Simulation summary

Cl diffusion along the (10-12)[1-210] symmetric tilt grain boundary in hcp Ru by DFT (r2SCAN) (remark: this method missed its lab check) → segregation energy from its most stable site in bulk Ru (negative if bound) -1.04 eV
N diffusion along the coincidence interface of Ru(0001) with Ti-terminated TiN(111), matched at 16:13 surface cells, rotated by 13.9°, TiN strained by 0.3% and 0.3% by RPBE (remark: the same calculation in r2SCAN missed its lab check; an idealized interface) → segregation energy from its most stable site in bulk Ru (negative if bound) -2.78 eV
Ti diffusion along the coincidence interface of Ru(0001) with Ta-terminated WC-type TaN(0001), near-coincidence 16:13 cell, rotated through 13.9°, TaN layer under 2.2% and 2.2% in-plane strain by DFT (PBEsol) (remark: the same calculation in r2SCAN missed its lab check; an idealized interface) → segregation energy from its most stable site in bulk Ru (negative if bound) -0.21 eV